r2SCAN on r2SCAN+rVV10 geometries gives the reaction Zr-O + H2 → Zr-H + H-O of one molecule with one Zr-O bond in Zr$_2$Al$_2$O$_7$ glass (at one 2.23 Å bond picked for a low transition state, with the attacked Zr bonded to 7 O, and the leaving O to 3 Zr at angles of 87° and 146° to the bond) (remark: the same calculation in r2SCAN+rVV10 missed its lab check on reaction energies; a learned potential made the glass; other bonds change too; the search is unsure in glasses with a metal) a reaction energy (from the free gas and the empty glass, negative if favourable) of 0.80 eV. HSE06 gives the La–Y complex ($\mathrm{La_{Zr}}$–$\mathrm{Y_{Zr}}$) in ordered Hf$_{0.5}$Zr$_{0.5}$O$_2$ (Pc) (polar orthorhombic phase, Hf and Zr in alternate (001) planes, charge -1, spin 1/2, about C1 symmetry, nucleus: O with 1 O at 2.12 Å, 2 Hf at 2.18 to 2.26 Å, 1 Zr at 2.21 Å and 1 Y at 2.38 Å, 2.12 Å from the atom with the most spin) (remark: this charge is never the stable one) a principal ¹⁷O hyperfine value (smallest in size) of -10.9 MHz, a principal ¹⁷O hyperfine value (middle in size) of -11.0 MHz, a principal ¹⁷O hyperfine value (largest in size) of -195 MHz and a core-polarization part of the isotropic ¹⁷O hyperfine coupling of 52.3 MHz. PBE0-D3(BJ)//ωB97X-D3(BJ) gives the gas-phase dissociative ionization e⁻ + AsMe2(NEt2) → AsMe2 + NEt2⁺ (rearranged) + 2 e⁻ (remark: not checked against measurements) a thermochemical threshold energy at 0 K of 7.41 eV. harmonic transition-state theory on rev-vdW-DF2 predicts that the reaction Ru(CH2CHCHCH2)(PhEt)* → Ru(CH2CHCCH2)(PhEt)* + H* on Ru(10-15) precovered with 1.2 PhEt per nm² (1.69 nm² cell, PhEt: ethylbenzene) (remark: this method missed its lab check on clean surfaces' barriers; may be too fast, as any rise to the separated fragments isn't counted) has a log10 of the reaction probability per collision from the gas (300 °C, if the layer doesn't block it) of 0.0. optB88-vdW//rev-vdW-DF2 predicts that the reaction RhCl(CO)2* → Rh(CO)2* + Cl* on Al/Rh-terminated RhAl(110) precovered with 15.8 Rh per nm² (1.01 nm² cell) (remark: the same calculation in rev-vdW-DF2 missed its lab check on clean surfaces' barriers; the surface itself rearranges) has an activation barrier from the adsorbed reactant of 0.12 eV. r2SCAN+rVV10 on rescaled r2SCAN geometries gives interstitial Br in zirconium nitride (Fm$\bar{3}$m) (Br takes a site of N and pushes that atom out, under 1 bar of Br2, if no compound forms) (remark: not checked against measurements; the small cell strains the interstitial, raising its energy) a log10 of the solubility in Br atoms per host atom (100 °C) of -123.4, a log10 of the solubility in Br atoms per host atom (400 °C) of -70.4 and a log10 of the solubility in Br atoms per host atom (800 °C) of -45.8. PBEsol gives the band of the N-H stretch of weakly hydrogen-bonded NH bonded to Hf and Si (one mode per cell) at the reacting site after the step N-Hf(NH2)(NMe2)2* + NH3 → N-Hf(NH2)2(NMe2)* + HNMe2 (earlier: Hf(NMe2)4 binds at N-H and loses NMe2 as HNMe2, then NH3 replaces the grafted group's NMe2 with NH2, releasing HNMe2) on β-Si$_3$N$_4$(0001) functionalized with NH$_2$ at 6.0/nm² and NH at 6.0/nm² (1.5 nm² cell) (remark: not checked against measurements; another conformer than in r2SCAN+rVV10; the product may have lower forms) an infrared intensity (per cell, field normal to the surface) of 3.2 km/mol. rev-vdW-DF2 gives SiH3 adsorbed on Ni/Si-terminated NiSi(111) precovered with 1.9 (EtCp) per nm² (1.54 nm² cell) a net Bader charge on the adsorbate of -0.06 e, a work function change on adsorption of 0.15 eV and a highest harmonic wavenumber of the adsorbate of 2121 cm-1. HSE06 gives In on Si's site with added H near the SiO$_2$/Si(001) interface, model 3 (3.4 Å into the Si from interface 1) (remark: one site in one model; not checked against measurements) a binding energy (positive if bound) relative to a free H atom (charge 0 before and after) of 2.51 eV, a binding energy (positive if bound) relative to a free H atom (Fermi level at the VBM of Si) of 2.51 eV, a binding energy (positive if bound) relative to a free H atom (Fermi level at mid-gap of Si) of 2.05 eV and a binding energy (positive if bound) relative to a free H atom (Fermi level at the CBM of Si) of 1.49 eV. LAK with a full core hole on r2SCAN geometries gives an O atom (neighbours In at 2.03 Å (which has 5 O), In at 2.04 Å (5 O), In at 2.16 Å (6 O); 3.88 Å from the defect) at an O vacancy (charge 0; the missing O was bonded to 1 In and 2 Ga; nearest metals In at 1.4 Å, Ga at 1.8 Å, Ga at 2.3 Å, In at 3.5 Å and In at 3.5 Å) in amorphous In-Ga-Zn oxide (In:Ga:Zn = 3:1:1) (1 eV broadening, energy scale calibrated to ZnO's measured peak) (remark: not checked against measurements; a learned potential made the glass; it may ionize in a larger cell) a peak cross-section of the O K-edge absorption (1st of 4 peaks) of 0.82 Mb, a peak cross-section of the O K-edge absorption (2nd of 4 peaks) of 0.64 Mb, a peak cross-section of the O K-edge absorption (3rd of 4 peaks) of 0.64 Mb and a peak cross-section of the O K-edge absorption (4th of 4 peaks) of 0.47 Mb. HSE06 gives Al$_2$O$_3$/GaN(0001) with N_O near the interface (1.8 Å into the amorphous Al2O3 from interface 2, the N face, (000-1), of GaN against Al2O3, at a site bonded to 3 Al) (remark: one site in one model; includes a wider rearrangement of the stack; this method missed its lab check; includes rebonding) a mass-weighted displacement ΔQ between the charge states (+2/0) of 9.8 amu^½ Å. HSE06 on r2SCAN geometries gives an O atom (bonded to 1 In and 2 Ga at 1.85 to 2.18 Å) in a-InGaO (In:Ga = 2:1) (defect-free, quenched sample 8) (remark: such values missed their lab check; a learned potential made the glass) a quadrupole coupling C_Q of ¹⁷O of 7.08 MHz. r2SCAN gives interstitial He in nickel disilicide (Fm$\bar{3}$m) (most stable site, He next to 8 Si and 6 Ni) a Bader charge of He of -0.11 e and a Bader volume of He of 4.2 Å³. r2SCAN gives an O atom (bonded to 3 Ga; 2.63 Å from the defect) at an O vacancy with one H 2.4 Å away (charge -1; as H on metal; the missing O was bonded to 1 In and 2 Ga; the metals nearest to the vacant site are Ga at 1.3 Å, In at 1.9 Å, Ga at 2.2 Å, Ga at 3.6 Å and In at 3.6 Å) in a-InGaO (In:Ga = 1:1) (remark: such values missed their lab check; a learned potential made the glass; metals trap two of the electrons, and in HSE06 such forms are almost never as stable as charge +1; the sign means little, as η is near 1) a quadrupole coupling C_Q of ¹⁷O of 5.26 MHz and a field-gradient asymmetry η of 0.95. DD-PBE0 on HSE06 geometries predicts that a Tc atom occupying an In lattice site in cubic indium(III) oxide (charge +3, spin 1/2, on the In site with 6 O at a mean 2.19 Å, about C2 symmetry, nucleus: Tc with 6 O at 1.78 to 2.18 Å, part of the defect and with the most spin) has a net spin on the atom (in its Voronoi cell) of 0.775 electrons. DLPNO-CCSD(T)/CBS//B3LYP-D4 plus ωB97M-V/SMD solvation predicts that the aqueous cleavage of the Si-Si bond of SiH2F-SiH3 (a cluster model of silicon) by F⁻ (3 further explicit waters, etchant at 1 mol/L, associative path) (remark: this method missed its lab check; rough, as its top isn't a saddle) has a log10 of the Eyring rate per bond in s⁻¹ (25 °C, 1 mol/L of etchant) of 1.7. r2SCAN gives Mo on the Al sublattice at the Σ5 (310)[001] symmetric tilt GB of Cu3Au-type Al$_3$Sc (substituting for Al 2.5 Å from the boundary plane, one solute atom per 1.06 nm²) (remark: not checked against measurements) a segregation energy from a substitutional site in bulk Al3Sc (negative if bound) of -1.03 eV. rev-vdW-DF2 predicts that an interstitial S atom beneath the Pt(111) surface (2.1 S atoms/nm², most stable site 2.15 to 4.3 Å deep) (remark: in this small cell a structure with slid planes lies lower) has a largest displacement of a host atom of 0.49 Å and a strain energy of the host lattice of 2.21 eV. DD-PBE0 on HSE06 geometries gives the F–Fe complex ($\mathrm{F_{O}}$–$\mathrm{Fe_{Ga}}$) in beta-gallium(III) oxide (charge 0, spin 2, on the O site with 3 Ga at a mean 1.91 Å and the Ga site with 6 O at a mean 2.00 Å, about C1 symmetry, nucleus: O with 3 Ga at 1.86 to 2.01 Å and 1 Fe at 2.19 Å, 2.19 Å from the atom with the most spin, mean of 2 alike) an isotropic ¹⁷O hyperfine coupling a of -9.21 MHz, an axial ¹⁷O hyperfine coupling b (A∥ = a + 2b) of -1.73 MHz and a net spin on the atom (in its Voronoi cell) of 0.041 electrons. RPBE//r2SCAN+rVV10 predicts that the reaction Si* + H(Me2amd)(g) → Si(Me2amd)* + H* (on O) (Me2amd = N,N'-dimethylacetamidinate) at a top Si atom (originally bonded to 4 O) on a-SiO$_2$ with 1.4 free OH/nm² (1.45 nm² cell) (remark: not checked against measurements; another Si also takes a fifth neighbour, which the equation doesn't show; one patch of a glass that a learned potential made; the site is in a strained three-membered ring; the surface is metastable, as it has a lower form) has a reaction energy of the ligand's uptake of 0.01 eV. optB88-vdW//rev-vdW-DF2 gives the reaction Ir(cod)(Cp)* → Ir(cod)* + (Cp)* on Ir(111) precovered with 7.4 O per nm² (1.61 nm² cell, cod: 1,5-cyclooctadiene) (remark: the same calculation in rev-vdW-DF2 missed its lab check on clean surfaces' barriers; DFT didn't follow the whole path) an activation barrier from the adsorbed reactant of 1.58 eV. rev-vdW-DF2 predicts that the band of the antisymmetric Al-O stretch of O bonded to three Al and Hf (mixed with the Al-O stretch of O bonded to three Al and Hf; Hf-O stretch of O bonded to three Al and Hf; the lower in wavenumber of 2 such; one mode per cell) at the reacting site before the step HfCl3* → HfCl2* + Cl* (earlier: HfCl4 dissociates at its bond to Cl) on bare α-Al2O3(0001) (1.4 nm² cell) (remark: other bonds also changed, which the equation doesn't show) has a mean length of the stretching bonds of 1.835 Å. G0W0@ωB97X-D3(BJ)//ωB97X-D3(BJ) gives gaseous WO2F2 (name: difluorodioxotungsten) (remark: not checked against measurements) a binding energy of occupied level 1 (counted from the highest, with levels of like energy grouped) of 12.3 eV, a binding energy of occupied level 2 (counted from the highest, with levels of like energy grouped) of 13.5 eV, a binding energy of occupied level 3 (counted from the highest, with levels of like energy grouped) of 14.0 eV, a binding energy of occupied level 4 (counted from the highest, with levels of like energy grouped) of 14.7 eV, a binding energy of occupied level 5 (counted from the highest, with levels of like energy grouped) of 15.3 eV and a binding energy of occupied level 6 (counted from the highest, with levels of like energy grouped) of 16.3 eV. ωB97M-V//r2SCAN+rVV10 gives the reaction H2Se(g) → SeH* + H* (dissociative adsorption; SeH goes to the Ga atom and H to the As atom) at two bonded surface atoms (bare Ga and bare As) on clean (110) face of GaAs (1.35 nm² cell) (remark: not checked against measurements) an adsorption energy before reaction (negative if bound) of -0.73 eV and a reaction energy (from the separated reactants to the product) of -1.11 eV.